Al<sub>2</sub>Nb<sub>3</sub>ZrC<sub>2</sub> (P3m1, no. 156) was studied in PET-OMAD-S (machine-learned potential), where its shear modulus (Hill average) equals 100.7 GPa, its Young's modulus (Hill average) equals 246.4 GPa, its elastic constant C11 equals 266.5 GPa, its elastic constant C12 equals 76.49 GPa, its elastic constant C13 equals 95.37 GPa and its elastic constant C33 equals 271.4 GPa.

Cd4I5Br3 (Pm) was studied in PET-OMAD-S+D3(BJ) (machine-learned potential), where its shear modulus (Hill average) equals 11.35 GPa, its Young's modulus (Hill average) equals 29.42 GPa, its highest zone-centre vibration of the computed cell equals 163.2 cm⁻¹, its energy of mixing from CdBr2 and CdI2 in the R-3m structure equals 5.747 meV/atom and its Poisson's ratio (Hill average) equals 0.297.

Within MACE-MPA-0 (machine-learned potential), Fe<sub>5</sub>Cr<sub>3</sub>V (Imm2, no. 44) is found to have a shear modulus (Hill average) of 87.55 GPa, a Young's modulus (Hill average) of 223.9 GPa, a highest zone-centre vibration of the computed cell of 254.2 cm⁻¹, an energy of mixing from VCr8 and VFe8 in the I4/mmm structure of 70.50 meV/atom, a Poisson's ratio (Hill average) of 0.279 and a longitudinal speed of sound in a polycrystal of 6.146 km/s.

Within SevenNet-l3i5 (machine-learned potential), ordered Mg<sub>0.25</sub>Hg<sub>0.25</sub>Zn<sub>0.5</sub>Se<sub>0.5</sub>S<sub>0.5</sub> (Cm, no. 8) is found to have a shear modulus (Hill average) of 18.11 GPa, a Young's modulus (Hill average) of 48.74 GPa, a highest zone-centre vibration of the computed cell of 327.0 cm⁻¹, an energy of mixing from MgHgZn2Se4 and MgHgZn2S4 in the Cm structure of -1.704 meV/atom, a Poisson's ratio (Hill average) of 0.345 and a longitudinal speed of sound in a polycrystal of 3.942 km/s.

Within GFN1-xTB (tight binding), ordered AlP<sub>0.25</sub>As<sub>0.5</sub>Sb<sub>0.25</sub> (I-4, no. 82) is found to have a shear modulus (Hill average) of 27.61 GPa, a Young's modulus (Hill average) of 73.22 GPa, an elastic constant C11 of 94.53 GPa, an elastic constant C12 of 58.74 GPa, an elastic constant C13 of 58.09 GPa and an elastic constant C33 of 91.77 GPa.

GaZr<sub>4</sub>PN<sub>2</sub> (P-6m2, no. 187) was studied in PET-OMat-S (machine-learned potential), where its shear modulus (Hill average) equals 88.73 GPa, its Young's modulus (Hill average) equals 220.9 GPa, its elastic constant C11 equals 242.0 GPa, its elastic constant C12 equals 80.79 GPa, its elastic constant C13 equals 101.3 GPa and its elastic constant C33 equals 247.9 GPa.

La2AuCu (Pmn21) was studied in SevenNet-l3i5 (machine-learned potential), where its shear modulus (Hill average) equals 8.71 GPa, its Young's modulus (Hill average) equals 24.86 GPa, its Poisson's ratio (Hill average) equals 0.426, its longitudinal speed of sound in a polycrystal equals 2.836 km/s, its transverse speed of sound in a polycrystal equals 1.017 km/s and its elastic Debye temperature equals 115.4 K.

Within MACE-MPA-0 (machine-learned potential), Hf3Nb2C3N2 (I4/mmm) is found to have a shear modulus (Hill average) of 178.2 GPa, a Young's modulus (Hill average) of 444.8 GPa, an elastic constant C11 of 553.2 GPa, an elastic constant C12 of 216.1 GPa, an elastic constant C13 of 143.5 GPa and an elastic constant C33 of 539.2 GPa.

ZnIr<sub>3</sub>Sc<sub>2</sub> (P-3m1, no. 164) was studied in PET-OMat-S (machine-learned potential), where its shear modulus (Hill average) equals 54.65 GPa, its Young's modulus (Hill average) equals 147.7 GPa, its elastic constant C11 equals 257.2 GPa, its elastic constant C12 equals 125.3 GPa, its elastic constant C13 equals 112.0 GPa and its elastic constant C33 equals 275.8 GPa.

Ag4Hg2Sn2SeS7 (P1) was studied in SevenNet-0 (machine-learned potential), where its shear modulus (Hill average) equals 9.04 GPa, its Young's modulus (Hill average) equals 25.47 GPa, its highest zone-centre vibration of the computed cell equals 309.6 cm⁻¹, its energy of mixing from Ag2HgSnSe4 and Ag2HgSnS4 in the Pmn21 structure equals -0.120 meV/atom, its Poisson's ratio (Hill average) equals 0.408 and its longitudinal speed of sound in a polycrystal equals 3.270 km/s.

SnC<sub>3</sub>Si<sub>12</sub> (Fmm2, no. 42) was studied in PET-MAD-S 1.6 (machine-learned potential), where its shear modulus (Hill average) equals 69.53 GPa, its Young's modulus (Hill average) equals 172.0 GPa, its highest zone-centre vibration of the computed cell equals 702.4 cm⁻¹, its Poisson's ratio (Hill average) equals 0.237, its longitudinal speed of sound in a polycrystal equals 8.054 km/s and its transverse speed of sound in a polycrystal equals 4.729 km/s.

PdRu<sub>3</sub>Zr<sub>2</sub>Si<sub>3</sub> (Amm2, no. 38) was studied in PET-OMAD-S (machine-learned potential), where its shear modulus (Hill average) equals 83.88 GPa, its Young's modulus (Hill average) equals 220.7 GPa, its Poisson's ratio (Hill average) equals 0.316, its longitudinal speed of sound in a polycrystal equals 6.086 km/s, its transverse speed of sound in a polycrystal equals 3.160 km/s and its elastic Debye temperature equals 428.3 K.

Within PET-OMat-S (machine-learned potential), In<sub>5</sub>CdPd<sub>2</sub> (Amm2, no. 38) is found to have a shear modulus (Hill average) of 14.23 GPa, a Young's modulus (Hill average) of 39.42 GPa, a highest zone-centre vibration of the computed cell of 150.2 cm⁻¹, a Poisson's ratio (Hill average) of 0.385, a longitudinal speed of sound in a polycrystal of 3.016 km/s and a transverse speed of sound in a polycrystal of 1.303 km/s.

Within PET-OMat-S (machine-learned potential), Sn<sub>6</sub>SSe<sub>5</sub> (C2/m, no. 12) is found to have a shear modulus (Hill average) of 22.39 GPa, a Young's modulus (Hill average) of 58.21 GPa, a Poisson's ratio (Hill average) of 0.300, a longitudinal speed of sound in a polycrystal of 3.684 km/s, a transverse speed of sound in a polycrystal of 1.970 km/s and an elastic Debye temperature of 217.5 K.

Within DFT-PBEsol, Ge<sub>3</sub>N<sub>4</sub> (I-43d, no. 220) is found to have a shear modulus (Hill average) of 100.4 GPa, a Young's modulus (Hill average) of 256.0 GPa, an elastic constant C11 of 262.9 GPa, an elastic constant C12 of 153.0 GPa, an elastic constant C44 of 150.2 GPa and a Poisson's ratio (Hill average) of 0.275. When Ge3N4 (γ, spinel, Fd-3m) is measured, the shear modulus is 141 GPa (nanoindentation).

ScCsGeBr<sub>6</sub> (P312, no. 149) was studied in PET-OMat-S (machine-learned potential), where its shear modulus (Hill average) equals 4.44 GPa, its Young's modulus (Hill average) equals 11.84 GPa, its elastic constant C11 equals 23.39 GPa, its elastic constant C12 equals 12.90 GPa, its elastic constant C13 equals 7.73 GPa and its elastic constant C33 equals 11.87 GPa.

BiSb3Se8 (P1) was studied in PET-MAD-S 1.6+D3(BJ) (machine-learned potential), where its shear modulus (Hill average) equals 10.98 GPa, its Young's modulus (Hill average) equals 28.47 GPa, its highest zone-centre vibration of the computed cell equals 254.6 cm⁻¹, its energy of mixing from SbSe2 and BiSe2 in the C2/m structure equals 0.704 meV/atom and its Poisson's ratio (Hill average) equals 0.297.

NiCo<sub>3</sub>Mo<sub>2</sub>Si<sub>6</sub> (Pm, no. 6) was studied in MACE-MPA-0 (machine-learned potential), where its shear modulus (Hill average) equals 67.72 GPa, its Young's modulus (Hill average) equals 181.1 GPa, its highest zone-centre vibration of the computed cell equals 353.1 cm⁻¹, its energy of mixing from MoNi2Si3 and MoCo2Si3 in the R3m structure equals -14.47 meV/atom, its Poisson's ratio (Hill average) equals 0.337 and its longitudinal speed of sound in a polycrystal equals 6.794 km/s.

ordered In<sub>0.5</sub>Ga<sub>0.5</sub>As<sub>0.5</sub>P<sub>0.5</sub> (P1, no. 1) was studied in MACE-MPA-0 (machine-learned potential), where its shear modulus (Hill average) equals 15.04 GPa, its Young's modulus (Hill average) equals 41.36 GPa, its energy of mixing from InGaP2 and InGaAs2 in the Cmmm structure equals -7.156 meV/atom, its Poisson's ratio (Hill average) equals 0.375, its Vickers hardness (empirical estimate) equals 2.271 GPa and its longitudinal speed of sound in a polycrystal equals 4.061 km/s.

Within MACE-MPA-0 (machine-learned potential), DyY3Ni2Ge6 (P6/mmm) is found to have a shear modulus (Hill average) of 50.63 GPa, a Young's modulus (Hill average) of 128.5 GPa, an elastic constant C11 of 181.6 GPa, an elastic constant C12 of 83.10 GPa, an elastic constant C13 of 51.33 GPa and an elastic constant C33 of 124.3 GPa.

Within PET-MAD-S 1.6 (machine-learned potential), Pb<sub>2</sub>Ca (Pnma, no. 62) is found to have a shear modulus (Hill average) of 8.93 GPa, a Young's modulus (Hill average) of 24.68 GPa, a highest zone-centre vibration of the computed cell of 167.2 cm⁻¹, a Poisson's ratio (Hill average) of 0.381, a longitudinal speed of sound in a polycrystal of 2.388 km/s and a transverse speed of sound in a polycrystal of 1.047 km/s.

LaAgOSe (P4/nmm) was studied in MACE-MPA-0 (machine-learned potential), where its shear modulus (Hill average) equals 31.50 GPa, its Young's modulus (Hill average) equals 81.93 GPa, its elastic constant C11 equals 134.5 GPa, its elastic constant C12 equals 49.77 GPa, its elastic constant C13 equals 46.91 GPa and its elastic constant C33 equals 80.28 GPa.

CoZrHfAs (P2<sub>1</sub>/m, no. 11) was studied in PET-OMat-S (machine-learned potential), where its shear modulus (Hill average) equals 70.77 GPa, its Young's modulus (Hill average) equals 181.7 GPa, its Poisson's ratio (Hill average) equals 0.284, its longitudinal speed of sound in a polycrystal equals 4.952 km/s, its transverse speed of sound in a polycrystal equals 2.721 km/s and its elastic Debye temperature equals 347.6 K.

CdInPSe (R3m) was studied in DFT-PBEsol, where its shear modulus (Hill average) equals 23.25 GPa, its Young's modulus (Hill average) equals 61.66 GPa, its elastic constant C11 equals 95.34 GPa, its elastic constant C12 equals 42.15 GPa, its elastic constant C13 equals 37.96 GPa and its elastic constant C33 equals 105.3 GPa.

Within PET-OMat-S (machine-learned potential), Au<sub>2</sub>AgNa<sub>3</sub>C<sub>6</sub> (C2/m, no. 12) is found to have a shear modulus (Hill average) of 21.85 GPa, a Young's modulus (Hill average) of 56.55 GPa, a highest zone-centre vibration of the computed cell of 1990 cm⁻¹, an energy of mixing from NaAgC2 and NaAuC2 in the P4/mmm structure of -1.309 meV/atom, a Poisson's ratio (Hill average) of 0.294 and a longitudinal speed of sound in a polycrystal of 3.995 km/s.

Within SevenNet-0 (machine-learned potential), Ca<sub>2</sub>Ba<sub>2</sub>P<sub>2</sub>O (I4/mmm, no. 139) is found to have a shear modulus (Hill average) of 21.29 GPa, a Young's modulus (Hill average) of 55.93 GPa, an elastic constant C11 of 91.56 GPa, an elastic constant C12 of 42.25 GPa, an elastic constant C13 of 30.49 GPa and an elastic constant C33 of 68.43 GPa.

Within SevenNet-l3i5 (machine-learned potential), Fe2Si8As3P5 (P1) is found to have a shear modulus (Hill average) of 41.70 GPa, a Young's modulus (Hill average) of 109.4 GPa, a highest zone-centre vibration of the computed cell of 438.9 cm⁻¹, an energy of mixing from FeSi4P4 and FeSi4As4 in the P1 structure of 2.329 meV/atom, a Poisson's ratio (Hill average) of 0.312 and a longitudinal speed of sound in a polycrystal of 6.226 km/s.

Within MACE-MPA-0 (machine-learned potential), In<sub>2</sub>HgCu<sub>2</sub>S<sub>5</sub> (Cm, no. 8) is found to have a shear modulus (Hill average) of 20.35 GPa, a Young's modulus (Hill average) of 54.61 GPa, a Poisson's ratio (Hill average) of 0.342, a longitudinal speed of sound in a polycrystal of 4.040 km/s, a transverse speed of sound in a polycrystal of 1.980 km/s and an elastic Debye temperature of 232.9 K.

Al<sub>2</sub>Cu<sub>3</sub>Co<sub>5</sub> (Pm, no. 6) was studied in EAM (force field), where its shear modulus (Hill average) equals 41.29 GPa, its Young's modulus (Hill average) equals 109.3 GPa, its highest zone-centre vibration of the computed cell equals 391.5 cm⁻¹, its energy of mixing from Cu4Al and Co4Al in the R-3m structure equals 20.34 meV/atom, its Poisson's ratio (Hill average) equals 0.323 and its longitudinal speed of sound in a polycrystal equals 4.649 km/s.

Within MACE-MPA-0 (machine-learned potential), ordered Cd<sub>0.2</sub>Zn<sub>0.8</sub>O (I-4, no. 82) is found to have a shear modulus (Hill average) of 34.52 GPa, a Young's modulus (Hill average) of 94.35 GPa, an elastic constant C11 of 154.1 GPa, an elastic constant C12 of 92.53 GPa, an elastic constant C13 of 106.8 GPa and an elastic constant C33 of 141.6 GPa.

Co<sub>16</sub>Ru<sub>3</sub>FeZr<sub>4</sub> (P-43m, no. 215) was studied in MACE-MPA-0 (machine-learned potential), where its shear modulus (Hill average) equals 72.93 GPa, its Young's modulus (Hill average) equals 192.4 GPa, its highest zone-centre vibration of the computed cell equals 275.5 cm⁻¹, its energy of mixing from ZrFeCo4 and ZrRuCo4 in the F-43m structure equals 3.080 meV/atom, its Poisson's ratio (Hill average) equals 0.319 and its longitudinal speed of sound in a polycrystal equals 5.559 km/s.

In<sub>2</sub>AgAsSe<sub>2</sub> (I-4m2, no. 119) was studied in DFT-PBEsol, where its shear modulus (Hill average) equals 17.34 GPa, its Young's modulus (Hill average) equals 47.03 GPa, its elastic constant C11 equals 84.48 GPa, its elastic constant C12 equals 32.30 GPa, its elastic constant C13 equals 46.74 GPa and its elastic constant C33 equals 68.48 GPa.